{"compound": "BeAg2Br4", "space_group": "I-42m", "method": "GFN1-xTB (tight binding)", "computed bandgap [eV]": 3.25}
{"compound": "PtLaSi3", "space_group": "No. 42", "method": "HSE06", "computed bandgap [eV]": 0.00}
{"compound": "Hg2Cd2BeSe5", "space_group": "No. 119", "method": "AK13", "computed bandgap [eV]": 1.05}
{"compound": "PtGe2 (platinum digermanide)", "space_group": "No. 58", "system": "-2% biaxial strain parallel to (001)", "method": "r²SCAN+SOC", "computed bandgap [eV]": 0.00, "experiment": "unstrained PtGe2 (Pnnm): band gap = 0 eV (metallic, no gap)"}
{"compound": "AlLa2Si2", "space_group": "No. 71", "system": "lattice parameters set to La2InSi2 values", "method": "HSE06", "computed bandgap [eV]": 0.00}
{"compound": "ZrTiPt2Si2", "space_group": "P-4m2", "system": "-3% biaxial strain in the (001) plane", "method": "GGA-PBEsol", "computed bandgap [eV]": 0.87}
{"compound": "GaRbH4", "space_group": "No. 216", "system": "-0.5% biaxial strain parallel to (111)", "method": "LDA", "computed bandgap [eV]": 4.44}
{"compound": "RhLa2", "space_group": "No. 166", "method": "r²SCAN", "computed bandgap [eV]": 0.00}
{"compound": "alpha-germanium selenide", "space_group": "No. 62", "system": "under uniaxial strain of +1% in the [010] direction", "method": "TM", "computed bandgap [eV]": 0.97, "experiment": "unstrained GeSe (orthorhombic, Pnma): band gap = 1.1 eV (indirect)"}
{"compound": "In2Cu3Zr2", "space_group": "No. 166", "system": "lattice parameters set to Zr2Ir3In2 values", "method": "HSE06", "computed bandgap [eV]": 0.00}
{"compound": "1T-niobium diselenide", "space_group": "No. 164", "system": "under uniaxial strain of -0.75% in the [1-100] direction", "method": "HSE06+D3(BJ)", "computed bandgap [eV]": 0.00, "experiment": "unstrained NbSe2 (2H, P63/mmc): band gap = 0 eV (a metal, no gap)"}
{"compound": "ordered Sc0.5Al0.5N", "space_group": "No. 164", "method": "HSE06", "computed bandgap [eV]": 1.31}
{"compound": "ω-titanium", "system": "under uniaxial strain of -2.4% in the [1-100] direction", "method": "r²SCAN", "computed bandgap [eV]": 0.00, "experiment": "unstrained Ti (hexagonal): band gap = 0 eV (a metal, no gap)"}
{"compound": "GaZnPdRh", "space_group": "No. 35", "method": "r²SCAN+SOC", "computed bandgap [eV]": 0.00}
{"compound": "Ta5Fe", "space_group": "P4/mmm", "system": "+2.4% biaxial strain in the (100) plane", "method": "HSE06", "computed bandgap [eV]": 0.00}
{"compound": "Cs3NaMoWO8", "space_group": "P3m1", "method": "RS-DDH", "computed bandgap [eV]": 7.91}
{"compound": "InAuRa2O4", "space_group": "No. 123", "system": "+1.5% biaxial strain in (110), no Poisson relaxation", "method": "B3PW91", "computed bandgap [eV]": 2.77}
{"compound": "MnW3", "space_group": "No. 65", "method": "HSE06", "computed bandgap [eV]": 0.00}
{"compound": "Sc6Ca4O13", "space_group": "No. 217", "method": "HSE06", "computed bandgap [eV]": 5.21}
{"compound": "Ag5Hf", "space_group": "No. 123", "system": "+2% biaxial strain parallel to (001)", "method": "r²SCAN", "computed bandgap [eV]": 0.00}
{"compound": "NbPt", "space_group": "P2/m", "method": "HSE06", "computed bandgap [eV]": 0.00, "experiment": "NbPt (phase not stated): band gap = 0 eV (a metal, no gap)"}
{"compound": "LiNa2O3", "space_group": "No. 8", "method": "HSE06", "computed bandgap [eV]": 3.60}
{"compound": "W3Ge", "space_group": "No. 223", "system": "lattice parameters set to Cr3Ge values", "method": "AM05", "computed bandgap [eV]": 0.00}
{"compound": "KSePS", "space_group": "Cc", "method": "TASK", "computed bandgap [eV]": 2.28}